We ran SevenNet-0 (machine-learned potential) on Zr₂ScFe₂Cu in No. 107 and found that its formation energy is -0.21 eV/atom.
When Cu₄SnGeTe₆ in No. 8 is calculated with PET-MAD-S 1.6 (machine-learned potential), the formation energy is -0.15 eV/atom.
We ran PET-MAD-S 1.6 (machine-learned potential) on Ba₂MgB₂S₆ in No. 12 and found that its formation energy is -1.52 eV/atom.
We ran PBEsol on Mg₂LaPd in No. 63 and found that its formation energy is -0.51 eV/atom.
When a sheet of ZrNiBi in Cmcm (1 layer) is calculated with LDA (remark: doubtful: it includes the strain energy of another functional's geometry), the formation energy is -0.35 eV/atom.
When ScI3 (R-3) is measured, the formation enthalpy is -552 kJ/mol, or -1.43 eV/atom (FeCl3 type, 298 K). When scandium triiodide in No. 148 is calculated with rVV10, the formation energy is -1.64 eV/atom.
When SrCuInS₃ in No. 63 is calculated with PET-OMat-S (machine-learned potential), the formation energy is -0.96 eV/atom.
We ran r2SCAN+D3(BJ)-ATM on Ga₇BAs₄Sb₄ in No. 38 and found that its formation energy is -0.21 eV/atom.
When AgHgSI in No. 51 is calculated with PET-OMat-S (machine-learned potential), the formation energy is -0.26 eV/atom.
We ran rVV10 on a two-dimensional structure of Sb₂SSeTe in No. 12 (1L) and found that its formation energy is -0.19 eV/atom.
When Zr4H3F in I-42m is calculated with r2SCAN, the formation energy is -0.91 eV/atom.
In the lab, Al2Te3 (phase not stated) shows a formation enthalpy of -318.8 kJ/mol (298 K). We ran PET-OMat-S (machine-learned potential) on aluminium telluride in No. 109 and found that its formation energy is -0.44 eV/atom.